1. RuTi (Pm-3m), Rh replacing Ru: r2SCAN (remark: not checked against measurements) dissolution energy of Rh with elemental bulk Rh and Ru as reference states -0.02 eV
2. palladium silicide (P-62m), C at an interstitial site, most stable position, C coordination: 2 Si + 3 Pd, C precursor: CH4, by-product: H2: r2SCAN+rVV10 on rescaled r2SCAN geometries (remark: not checked against measurements) dissolution energy neglecting zero-point vibrations 3.74 eV, solution energy E_sol with r²SCAN ZPE 3.17 eV
3. interstitial Ir atom in porous organosilicate glass (SiCOH) with two methyls per three Si atoms, net charge 0, mean of per-cell minimum-energy sites: r2SCAN (remark: not checked against measurements; the glass is a bond-switching model) E_sol vs. bulk Ir 4.05 eV, solution energy relative to an isolated Ir atom -3.06 eV
4. molybdenum mononitride (Pnma), O bound to the N vacancy, O coordination: 6 Mo + 3 N, incl. E_f of the N vacancy, μ_O from O2(g), μ_N from elemental N: RPBE on rescaled r2SCAN geometries (remark: not checked against measurements; the defect's cell may have distorted, which slightly raises its energy) dissolution energy neglecting zero-point vibrations -0.99 eV, solution energy E_sol with r²SCAN ZPE -0.96 eV